Relaxed structures from a DFT study of interstitial O near the interface of SiO2 on the polar faces of GaN

They can include metastable forms and reference structures, such as a clean host or a free molecule. Learned potentials proposed many of the starting structures, and made any amorphous part.

A periodic cell (Ga79H6N75O74Si33, charge -1, net moment 1 μB), relaxed in r2SCAN:
267
Lattice="11.4786 0 0 -0.4415 11.4701 0 0.483 -0.349 25.1699" pbc="T T T"
N 8.373 7.382 0.166
N 9.417 4.084 0.536
N 2.287 8.836 0.453
N 6.231 4.867 0.692
N 3.225 5.709 0.732
N 0.129 6.455 0.73
N 5.375 7.976 0.677
N 4.579 11.123 0.651
Ga 8.039 5.485 0.753
N 7.695 10.333 0.79
N 1.872 0.442 0.876
N 10.293 1.164 0.902
N 7.184 1.918 0.927
N 0.978 3.468 0.905
N 10.682 9.48 0.894
N 4.102 2.719 0.998
Ga 4.061 9.335 1.224
Ga 1.872 7.042 1.28
Ga 7.2 8.501 1.272
Ga 0.997 10.057 1.349
Ga 6.759 0.097 1.408
Ga 3.702 0.879 1.39
Ga 8.971 2.437 1.426
Ga 11.036 4.754 1.396
Ga 5.007 6.181 1.38
Ga 10.202 7.606 1.405
Ga 0.54 1.693 1.517
Ga 5.886 3.199 1.539
Ga 2.739 3.987 1.466
Ga 9.439 10.842 1.478
N 8.888 6.328 2.163
N 4.103 9.303 3.237
N 5.013 6.231 3.332
N 1.925 7.035 3.272
N 7.191 8.541 3.258
N 1.062 10.1 3.313
N 6.765 0.115 3.369
N 3.688 0.886 3.365
N 0.58 1.677 3.444
N 8.952 2.442 3.392
N 2.769 3.972 3.404
N 11.13 4.728 3.37
N 10.4 7.886 3.44
N 9.421 10.85 3.421
N 5.859 3.174 3.457
Ga 8.563 7.246 3.849
Ga 5.441 8.039 3.93
Ga 2.357 8.812 3.948
Ga 1.923 0.387 3.991
Ga 10.282 1.158 4.035
Ga 7.196 1.894 4.031
Ga 4.077 2.663 4.029
Ga 0.997 3.475 4.022
Ga 3.223 5.77 3.971
Ga 0.144 6.538 3.97
Ga 10.794 9.607 4.028
Ga 7.649 10.293 3.981
Ga 4.555 11.064 3.974
Ga 9.434 4.163 4.098
Ga 6.195 4.933 4.131
O 7.986 5.319 4.071
N 3.229 5.755 5.924
N 0.147 6.498 5.948
N 8.52 7.289 5.912
N 5.434 8.032 5.917
N 2.359 8.82 5.922
N 7.644 10.312 5.948
N 4.554 11.077 5.947
N 1.905 0.375 5.951
N 10.291 1.146 5.992
N 7.182 1.905 5.976
N 4.082 2.672 5.984
N 1.017 3.444 5.961
N 9.434 4.182 6.04
N 10.769 9.583 5.981
N 6.228 4.966 6.063
Ga 8.058 5.495 6.518
Ga 1.915 7.031 6.538
Ga 10.273 7.788 6.537
Ga 6.765 0.11 6.587
Ga 3.658 0.876 6.58
Ga 0.598 1.658 6.589
Ga 8.949 2.414 6.599
Ga 5.851 3.176 6.625
Ga 2.764 3.982 6.581
Ga 11.186 4.712 6.601
Ga 4.963 6.275 6.637
Ga 7.208 8.525 6.581
Ga 4.126 9.296 6.588
Ga 1.035 10.078 6.616
Ga 9.417 10.812 6.585
N 3.651 0.884 8.538
N 8.924 2.419 8.521
N 2.73 3.994 8.528
N 11.164 4.697 8.539
N 1.945 7.033 8.469
N 10.271 7.784 8.514
N 9.436 10.799 8.539
N 6.771 0.116 8.554
N 0.612 1.651 8.554
N 5.85 3.192 8.565
N 8.039 5.49 8.553
N 4.985 6.267 8.595
N 7.203 8.542 8.563
N 4.137 9.3 8.573
N 1.032 10.078 8.597
Ga 0.169 6.515 9.019
Ga 10.279 1.154 9.059
Ga 4.052 2.709 9.1
Ga 9.372 4.207 9.133
Ga 4.553 11.113 9.149
Ga 7.172 1.918 9.176
Ga 0.992 3.438 9.22
Ga 6.282 4.97 9.242
Ga 3.216 5.756 9.217
Ga 8.518 7.257 9.198
Ga 5.471 8.018 9.237
Ga 2.35 8.779 9.171
Ga 10.752 9.525 9.22
Ga 7.678 10.319 9.197
Ga 1.916 0.383 9.254
N 10.243 1.168 10.937
N 0.236 6.513 10.886
N 3.986 2.744 10.983
N 7.134 1.936 11.123
N 9.362 4.187 11.079
N 3.225 5.747 11.141
N 2.385 8.781 11.123
N 4.542 11.134 11.139
N 0.911 3.41 11.245
N 8.515 7.251 11.199
N 7.746 10.35 11.152
N 1.936 0.395 11.311
N 6.223 4.939 11.27
N 5.493 8.038 11.264
N 10.795 9.473 11.27
Ga 4.137 9.325 11.514
Ga 11.112 4.825 11.601
Ga 6.805 0.141 11.731
Ga 0.444 1.559 11.738
Ga 8.93 2.406 11.695
Ga 5.727 3.107 11.739
Ga 10.355 7.582 11.675
Ga 9.545 10.89 11.709
Ga 3.754 1.029 11.768
Ga 2.722 3.983 11.83
Ga 8.025 5.428 11.774
Ga 1.895 6.985 11.816
Ga 7.281 8.599 11.913
Ga 1.099 10.021 11.918
Ga 4.923 6.248 11.968
O 10.651 6.005 13.06
O 10.97 0.312 13.227
O 4.89 2.017 13.224
H 1.664 6.925 13.322
H 2.729 3.923 13.354
O 6.657 -0.164 13.477
O 8.953 1.991 13.465
O 8.201 5.242 13.565
O 7.399 8.925 13.714
O 1.459 9.79 13.669
O 4.804 6.338 13.798
Si 9.617 5.562 14.237
Si 9.833 0.921 14.283
Si 7.079 10.348 14.432
Si 4.973 2.424 14.814
O 6.069 3.641 14.845
O 8.506 11.111 14.778
O 3.18 8.092 14.855
Si 2.404 9.511 14.921
O 3.567 10.659 14.931
O 10.161 4.27 15.015
Si 3.922 6.677 15.105
O 9.608 6.865 15.203
O 3.525 2.917 15.333
O 2.805 5.496 15.341
O 10.584 1.68 15.501
O 0.994 3.489 15.715
O 6.101 10.24 15.739
O 5.45 1.211 15.761
Si 2.506 4.02 15.938
Si 10.902 3.204 15.967
O 7.336 5.907 15.965
Si 4.739 11.091 15.976
Si 6.781 4.365 16.113
O 1.573 9.573 16.289
Si 8.504 6.997 16.361
O 4.762 6.83 16.521
O 8.201 8.58 16.595
O 7.923 3.375 16.677
O 10.523 9.927 16.787
O 5.622 4.482 17.249
Si 9.038 9.716 17.416
O 10.354 3.353 17.503
O 2.674 4.082 17.521
Si 0.501 9.613 17.465
O 4.188 10.818 17.471
O 8.129 11.042 17.627
Si 5.265 5.968 17.817
O 9.111 6.489 17.77
Si 8.807 3.25 18.04
O 0.497 8.174 18.228
O 0.932 10.803 18.494
O 6.599 6.485 18.616
O 8.507 1.871 18.808
Si 7.994 0.347 18.949
Si 2.771 4.878 18.905
O 4.081 5.838 18.901
O 9.392 9.259 18.933
Si 4.853 -0.157 19
Si 8.132 6.032 18.982
O 6.407 0.259 19.093
O 8.354 4.425 19.074
O 1.475 5.818 19.12
O 4.013 1.211 19.254
Si 0.99 7.311 19.514
Si 1.191 -0.097 20.01
O 2.928 3.698 19.978
O 3.981 10.091 19.994
O 1.654 1.438 20.216
O 2.25 8.084 20.155
Si 3.131 2.128 20.271
O 8.58 6.766 20.326
Si 9.453 10.174 20.282
O 8.134 11.1 20.288
O 11.11 -0.242 20.369
O 11.235 7.107 20.555
Si 2.823 9.396 20.916
O 1.624 10.482 21.031
Si 9.786 7.427 21.18
O 9.62 9.026 21.379
O 3.915 2.17 21.675
O 5.317 0.013 22.332
O 3.185 8.905 22.417
O 9.56 6.814 22.664
Si 4.788 1.444 22.803
O 9.874 2.195 23.387
O 10.991 4.668 23.402
O 4.888 4.472 23.465
O 6.879 6.643 23.484
O 1.122 7.613 23.5
O 8.131 8.814 23.501
O 5.531 9.001 23.516
O 6.003 2.207 23.559
O 8.328 4.319 23.618
O 2.286 4.972 23.602
O 1.13 1.162 23.746
Si 8.412 7.25 23.707
O 7.74 -0.144 23.837
O 4.184 6.889 23.797
Si 2.288 8.665 23.777
Ga 5.567 10.747 23.832
O 9.884 10.656 23.81
Si 9.822 3.703 23.909
Ga 6.55 3.951 23.93
O 1.649 10.171 23.884
O 3.689 1.006 23.973
Ga 0.734 5.877 23.955
Ga 10.858 0.885 24.098
Si 3.738 5.345 24.104
Si 5.644 7.554 24.077
Si 8.394 10.227 24.193
Si 2.304 0.245 24.29
H 11.116 9.175 25.042
H 7.628 1.523 25.071
H 1.474 3.082 25.051
H 4.651 2.382 25.152

A periodic cell (Ga79H6N75O74Si33, charge -1, net moment 1 μB), relaxed in r2SCAN:
267
Lattice="11.4786 0 0 -0.4415 11.4701 0 0.483 -0.349 25.1699" pbc="T T T"
N 8.456 7.223 0.444
N 2.298 8.854 0.41
N 9.408 4.163 0.601
N 5.391 8.017 0.63
N 4.595 11.123 0.582
N 6.215 4.875 0.655
N 3.227 5.733 0.674
N 0.13 6.47 0.651
N 1.889 0.472 0.83
N 1.011 3.477 0.833
N 10.714 9.605 0.756
N 7.722 10.401 0.784
N 10.313 1.203 0.871
N 7.197 1.946 0.873
N 4.109 2.728 0.948
Ga 8.001 5.386 1.098
Ga 10.296 7.767 1.126
Ga 1.884 7.06 1.238
Ga 7.162 8.605 1.216
Ga 4.067 9.355 1.202
Ga 3.718 0.892 1.344
Ga 11.114 4.746 1.337
Ga 5.002 6.206 1.34
Ga 1.031 10.101 1.303
Ga 6.755 0.138 1.375
Ga 8.98 2.448 1.42
Ga 2.764 4.003 1.424
Ga 0.561 1.713 1.488
Ga 5.878 3.206 1.51
Ga 9.451 10.905 1.469
N 8.04 5.417 3.034
N 10.302 7.81 3.115
N 1.897 7.046 3.22
N 7.165 8.588 3.158
N 4.096 9.318 3.198
N 6.752 0.132 3.327
N 3.679 0.897 3.316
N 11.13 4.738 3.296
N 5.001 6.261 3.284
N 1.023 10.078 3.259
N 0.579 1.687 3.404
N 8.953 2.45 3.369
N 5.868 3.208 3.421
N 2.762 3.986 3.353
Ga 8.509 7.254 3.436
N 9.416 10.853 3.39
Ga 3.225 5.778 3.939
Ga 0.106 6.536 3.886
Ga 5.436 8.051 3.908
Ga 2.35 8.816 3.914
Ga 10.741 9.548 3.928
Ga 1.911 0.386 3.959
Ga 10.283 1.18 4.02
Ga 7.189 1.915 4.003
Ga 4.086 2.689 3.997
Ga 0.989 3.489 3.99
Ga 9.346 4.275 3.953
Ga 6.354 5.021 3.974
Ga 7.635 10.321 3.957
Ga 4.544 11.083 3.952
O 8.313 6.682 5.126
N 1.893 0.384 5.905
N 7.17 1.914 5.937
N 4.066 2.685 5.941
N 0.988 3.469 5.919
N 9.36 4.22 5.919
N 6.294 4.975 5.935
N 3.234 5.765 5.881
N 0.113 6.53 5.862
N 5.444 8.048 5.878
N 2.349 8.823 5.87
N 10.755 9.557 5.881
N 7.629 10.325 5.911
N 4.544 11.085 5.906
N 10.285 1.149 5.961
N 8.519 7.331 6.408
Ga 8.94 2.431 6.55
Ga 11.13 4.734 6.539
Ga 1.91 7.035 6.506
Ga 6.748 0.133 6.574
Ga 3.651 0.884 6.56
Ga 0.591 1.672 6.568
Ga 5.84 3.202 6.567
Ga 2.747 3.995 6.556
Ga 4.996 6.269 6.585
Ga 10.35 7.823 6.637
Ga 4.11 9.302 6.569
Ga 1.025 10.084 6.575
Ga 9.412 10.807 6.554
Ga 8.023 5.404 6.712
Ga 7.126 8.613 6.685
N 1.931 7.037 8.428
N 6.764 0.129 8.522
N 3.646 0.883 8.502
N 0.604 1.661 8.521
N 8.922 2.436 8.477
N 5.836 3.215 8.512
N 2.718 3.999 8.493
N 11.135 4.711 8.483
N 4.994 6.27 8.543
N 4.127 9.3 8.516
N 1.022 10.083 8.543
N 9.437 10.797 8.501
N 10.291 7.803 8.573
N 7.17 8.576 8.623
N 8.017 5.455 8.663
Ga 10.269 1.157 9.034
Ga 0.178 6.509 9.041
Ga 7.157 1.934 9.148
Ga 4.045 2.707 9.072
Ga 1.911 0.382 9.228
Ga 0.977 3.452 9.192
Ga 9.382 4.19 9.185
Ga 3.219 5.766 9.184
Ga 8.5 7.272 9.225
Ga 2.361 8.793 9.177
Ga 7.673 10.35 9.213
Ga 4.543 11.089 9.162
Ga 6.237 4.967 9.295
Ga 5.424 8.036 9.29
Ga 10.764 9.55 9.251
N 10.236 1.168 10.912
N 0.235 6.498 10.901
N 3.983 2.744 10.955
N 7.133 1.951 11.092
N 9.372 4.184 11.115
N 3.232 5.75 11.105
N 2.385 8.786 11.085
N 7.745 10.367 11.149
N 4.545 11.133 11.098
N 0.907 3.415 11.213
N 8.519 7.257 11.209
N 5.484 8.029 11.243
N 1.927 0.389 11.28
N 6.208 4.937 11.297
N 10.795 9.486 11.273
Ga 11.12 4.827 11.641
Ga 6.774 0.145 11.703
Ga 3.761 1.008 11.71
Ga 0.444 1.558 11.707
Ga 8.921 2.395 11.696
Ga 5.716 3.101 11.746
Ga 10.359 7.591 11.675
Ga 9.539 10.895 11.716
Ga 2.725 3.991 11.798
Ga 8.017 5.436 11.789
Ga 1.918 7.013 11.792
Ga 7.246 8.603 11.894
Ga 4.12 9.335 11.899
Ga 1.127 10.001 11.914
Ga 4.913 6.284 11.977
O 10.656 6.014 13.096
O 10.954 0.322 13.218
O 4.886 2.056 13.219
H 2.712 3.938 13.325
H 1.717 6.909 13.302
O 6.699 -0.073 13.469
O 8.958 2.009 13.469
O 8.187 5.296 13.584
O 7.405 8.968 13.687
O 1.405 9.75 13.688
O 4.768 6.369 13.814
Si 9.825 0.927 14.284
Si 9.608 5.574 14.264
Si 7.072 10.384 14.406
Si 4.96 2.429 14.814
O 8.502 11.126 14.802
O 6.057 3.644 14.891
Si 2.364 9.506 14.942
O 10.124 4.259 15.029
O 3.125 8.081 14.995
O 3.506 10.673 14.977
Si 3.907 6.678 15.14
O 3.508 2.915 15.34
O 9.613 6.841 15.28
O 2.795 5.489 15.36
O 10.581 1.675 15.508
O 0.975 3.497 15.713
O 6.08 10.245 15.701
O 5.426 1.21 15.759
Si 2.489 4.016 15.943
Si 10.887 3.201 15.97
O 7.357 5.848 16.047
Si 4.72 11.088 15.968
Si 6.774 4.317 16.176
O 1.508 9.614 16.306
Si 8.506 6.956 16.436
O 4.776 6.778 16.555
O 7.905 3.302 16.722
O 8.161 8.53 16.662
O 10.464 9.905 16.851
O 5.627 4.437 17.324
O 10.352 3.342 17.515
O 2.639 4.08 17.533
Si 0.461 9.62 17.495
Si 8.986 9.672 17.479
O 4.228 10.809 17.487
O 8.062 10.986 17.689
Si 5.261 5.93 17.864
O 9.106 6.481 17.866
Si 8.814 3.208 18.068
O 0.489 8.188 18.281
O 0.873 10.814 18.534
O 6.589 6.437 18.699
O 8.554 1.828 18.853
Si 2.735 4.867 18.919
O 4.056 5.811 18.934
Si 4.847 -0.155 19.008
Si 7.974 0.33 19.003
O 9.35 9.216 19.002
O 8.35 4.374 19.107
Si 8.124 5.981 19.057
O 6.384 0.311 19.165
O 1.445 5.816 19.16
O 3.947 1.179 19.251
Si 0.977 7.313 19.556
O 2.861 3.675 19.986
O 3.992 10.074 19.995
Si 1.161 -0.126 20.062
O 2.255 8.057 20.207
O 1.616 1.41 20.292
Si 3.094 2.11 20.279
O 8.109 11.078 20.345
O 8.587 6.644 20.448
Si 9.406 10.122 20.351
O 10.657 11.134 20.48
O 11.228 7.139 20.622
Si 2.843 9.386 20.92
O 1.641 10.461 21.051
Si 9.771 7.38 21.269
O 9.486 8.964 21.461
O 3.946 2.182 21.647
O 5.331 0.019 22.304
O 3.233 8.93 22.437
Si 4.823 1.461 22.774
O 9.665 6.772 22.792
O 4.919 4.47 23.424
O 11.058 4.598 23.433
O 5.715 8.963 23.364
O 6.044 2.22 23.528
O 9.806 2.217 23.502
O 2.333 5.018 23.511
O 1.125 7.64 23.476
O 8.361 4.385 23.579
O 6.974 6.578 23.597
O 7.779 -0.226 23.738
O 1.135 1.193 23.705
O 4.264 6.901 23.748
Si 2.288 8.698 23.755
O 8.302 8.666 23.785
Ga 5.596 10.701 23.757
O 9.914 10.67 23.761
O 3.705 1.029 23.932
Ga 6.591 3.982 23.904
Ga 0.772 5.878 23.867
Si 8.521 7.083 23.888
O 1.644 10.2 23.852
Si 9.809 3.749 23.953
Si 3.78 5.367 24.043
Si 5.719 7.556 24.033
Ga 10.868 0.904 24.068
Si 2.317 0.278 24.242
Si 8.445 10.206 24.187
H 11.151 9.422 24.916
H 7.646 1.562 25.017
H 1.506 3.07 24.979
H 4.669 2.399 25.103

A periodic cell (Ga79H6N75O74Si33, charge -2), relaxed in r2SCAN:
267
Lattice="11.4786 0 0 -0.4415 11.4701 0 0.483 -0.349 25.1699" pbc="T T T"
N 2.305 8.851 0.439
N 8.464 7.251 0.467
N 9.377 4.192 0.636
N 4.599 11.127 0.615
N 6.245 4.891 0.69
N 3.225 5.736 0.72
N 0.113 6.478 0.723
N 5.411 8.016 0.695
N 1.888 0.466 0.828
N 10.337 1.177 0.847
N 7.193 1.936 0.842
N 10.713 9.572 0.816
N 7.719 10.379 0.821
N 4.06 2.728 0.909
N 0.989 3.48 0.853
Ga 8.015 5.461 1.222
Ga 4.079 9.357 1.239
Ga 1.879 7.059 1.285
Ga 10.253 7.745 1.26
Ga 7.197 8.571 1.336
Ga 1.028 10.097 1.325
Ga 6.766 0.15 1.424
Ga 3.714 0.894 1.364
Ga 8.986 2.427 1.387
Ga 11.087 4.738 1.394
Ga 5.012 6.192 1.399
Ga 0.561 1.709 1.503
Ga 5.845 3.185 1.459
Ga 2.743 4.005 1.454
Ga 9.455 10.9 1.492
N 8.077 5.614 3.123
N 10.27 7.793 3.242
N 4.093 9.327 3.23
N 3.659 0.872 3.331
N 9.04 2.36 3.278
N 5.729 3.161 3.321
N 11.11 4.726 3.338
N 4.996 6.25 3.329
N 1.895 7.05 3.259
N 7.179 8.582 3.28
N 1.021 10.072 3.283
N 6.758 0.168 3.365
N 0.603 1.675 3.419
N 2.725 3.994 3.378
N 9.425 10.828 3.411
Ga 0.107 6.511 3.915
Ga 8.503 7.283 3.899
Ga 5.416 8.04 3.93
Ga 2.351 8.819 3.933
Ga 1.911 0.374 3.975
Ga 10.3 1.159 4.006
Ga 4.044 2.678 3.982
Ga 0.964 3.489 4.011
Ga 9.276 4.216 4.006
Ga 6.376 4.926 4.019
Ga 3.229 5.774 3.961
Ga 10.743 9.538 3.952
Ga 7.624 10.355 3.981
Ga 4.564 11.102 3.967
Ga 7.213 2.051 4.056
O 7.636 3.769 4.795
N 1.893 0.387 5.934
N 4.096 2.698 5.946
N 1.042 3.462 5.948
N 3.193 5.789 5.912
N 0.142 6.55 5.893
N 8.498 7.252 5.881
N 5.403 8.085 5.912
N 2.341 8.844 5.902
N 10.739 9.556 5.913
N 7.638 10.289 5.943
N 4.526 11.086 5.937
N 10.284 1.167 5.966
N 7.148 1.788 6.053
N 9.55 4.285 6.057
N 6.171 5.115 6.059
Ga 8.915 2.495 6.503
Ga 5.91 3.238 6.519
Ga 8.04 5.436 6.526
Ga 1.894 7.063 6.513
Ga 10.25 7.776 6.527
Ga 9.404 10.83 6.539
Ga 6.743 0.062 6.61
Ga 3.661 0.911 6.551
Ga 0.585 1.685 6.56
Ga 2.79 3.999 6.553
Ga 11.248 4.759 6.599
Ga 4.915 6.339 6.634
Ga 7.188 8.511 6.56
Ga 4.096 9.329 6.577
Ga 1.005 10.088 6.573
N 3.646 0.905 8.519
N 0.609 1.672 8.536
N 8.927 2.449 8.475
N 5.853 3.224 8.516
N 2.738 4.015 8.512
N 1.929 7.055 8.454
N 10.259 7.794 8.5
N 7.197 8.544 8.549
N 9.432 10.811 8.506
N 6.76 0.102 8.582
N 11.19 4.727 8.553
N 8.037 5.5 8.561
N 4.961 6.302 8.608
N 4.12 9.32 8.569
N 1.015 10.091 8.563
Ga 10.264 1.178 9.01
Ga 0.166 6.538 9.025
Ga 7.171 1.938 9.11
Ga 4.069 2.733 9.06
Ga 9.384 4.219 9.104
Ga 4.538 11.131 9.142
Ga 1.908 0.399 9.214
Ga 1.005 3.457 9.2
Ga 6.266 4.99 9.209
Ga 3.203 5.777 9.208
Ga 8.507 7.262 9.188
Ga 5.46 8.041 9.229
Ga 2.335 8.799 9.154
Ga 10.741 9.543 9.194
Ga 7.678 10.322 9.18
N 10.24 1.181 10.903
N 0.23 6.537 10.897
N 3.987 2.76 10.957
N 7.13 1.949 11.086
N 9.362 4.202 11.07
N 3.216 5.765 11.14
N 2.374 8.799 11.113
N 7.746 10.359 11.139
N 4.53 11.151 11.135
N 0.914 3.429 11.235
N 8.51 7.265 11.193
N 1.929 0.404 11.296
N 6.215 4.957 11.262
N 5.487 8.058 11.265
N 10.792 9.489 11.25
Ga 4.127 9.343 11.498
Ga 11.107 4.84 11.594
Ga 6.801 0.157 11.699
Ga 3.744 1.048 11.738
Ga 0.443 1.581 11.686
Ga 8.924 2.414 11.661
Ga 5.728 3.12 11.703
Ga 10.345 7.607 11.662
Ga 9.541 10.905 11.68
Ga 2.725 3.995 11.814
Ga 8.02 5.438 11.76
Ga 1.892 7.005 11.816
Ga 7.277 8.613 11.902
Ga 1.091 10.035 11.914
Ga 4.919 6.264 11.961
O 10.649 6.008 13.077
O 10.943 0.293 13.208
O 4.878 2.036 13.216
H 2.742 3.925 13.34
H 1.682 6.948 13.326
O 8.945 1.992 13.438
O 6.651 -0.16 13.451
O 8.18 5.293 13.563
O 7.413 8.936 13.705
O 1.454 9.763 13.671
O 4.799 6.371 13.801
Si 9.603 5.565 14.24
Si 9.818 0.919 14.258
Si 7.072 10.358 14.409
Si 4.956 2.418 14.807
O 8.482 11.131 14.789
O 6.054 3.633 14.88
O 3.168 8.085 14.933
Si 2.38 9.498 14.941
O 10.115 4.249 15.007
O 3.538 10.651 14.953
Si 3.931 6.671 15.124
O 3.51 2.906 15.348
O 2.812 5.488 15.338
O 9.615 6.827 15.265
O 10.582 1.671 15.477
O 0.974 3.501 15.692
O 6.091 10.231 15.714
O 5.43 1.199 15.754
Si 10.886 3.195 15.945
Si 2.49 4.018 15.931
O 7.359 5.842 16.032
Si 4.732 11.077 15.971
Si 6.775 4.312 16.162
O 1.532 9.574 16.305
Si 8.514 6.944 16.425
O 4.782 6.781 16.546
O 7.904 3.295 16.706
O 8.178 8.521 16.652
O 10.49 9.877 16.841
O 5.625 4.435 17.306
O 10.351 3.33 17.491
O 2.626 4.098 17.519
Si 0.481 9.591 17.501
Si 9.009 9.657 17.473
O 4.218 10.789 17.478
O 8.094 10.978 17.671
Si 5.268 5.927 17.857
O 9.113 6.467 17.853
Si 8.815 3.199 18.052
O 0.504 8.16 18.284
O 0.897 10.79 18.527
O 6.599 6.429 18.684
O 8.552 1.817 18.83
Si 2.742 4.858 18.92
O 4.062 5.808 18.921
Si 4.854 -0.182 19.007
Si 7.989 0.313 18.986
O 9.366 9.205 18.993
O 6.398 0.273 19.13
O 8.355 4.365 19.09
Si 8.136 5.975 19.055
O 3.967 1.16 19.236
O 1.452 5.8 19.181
Si 0.982 7.298 19.579
O 2.888 3.652 19.963
O 4 10.052 19.994
Si 1.18 -0.142 20.058
O 2.262 8.048 20.21
O 1.637 1.395 20.268
Si 3.119 2.089 20.275
Si 9.421 10.11 20.349
O 8.125 11.069 20.327
O 8.599 6.637 20.439
O 10.672 11.124 20.458
O 11.226 7.127 20.63
Si 2.856 9.369 20.942
O 1.655 10.45 21.048
Si 9.771 7.366 21.294
O 9.498 8.956 21.453
O 3.976 2.159 21.63
O 5.367 0.004 22.315
O 3.24 8.906 22.447
Si 4.851 1.446 22.776
O 9.648 6.771 22.806
O 5.699 8.961 23.424
O 6.057 2.233 23.509
O 9.839 2.232 23.541
O 4.917 4.47 23.474
O 11.051 4.62 23.471
O 1.14 7.626 23.497
O 8.359 4.372 23.551
O 2.333 5.028 23.562
O 6.978 6.582 23.64
O 1.149 1.164 23.666
O 7.785 -0.232 23.762
O 4.273 6.903 23.802
Si 2.305 8.679 23.789
O 8.298 8.676 23.768
Ga 5.602 10.703 23.807
O 9.908 10.659 23.767
O 3.712 1.004 23.907
Ga 6.605 3.999 23.944
Ga 0.767 5.88 23.949
Si 8.523 7.101 23.928
O 1.661 10.181 23.855
Si 9.799 3.768 23.995
Ga 10.885 0.889 24.072
Si 3.783 5.371 24.1
Si 5.731 7.558 24.103
Si 2.323 0.262 24.243
Si 8.445 10.197 24.225
H 7.645 1.522 24.989
H 1.482 3.086 25
H 11.143 9.343 24.97
H 4.544 2.392 25.065
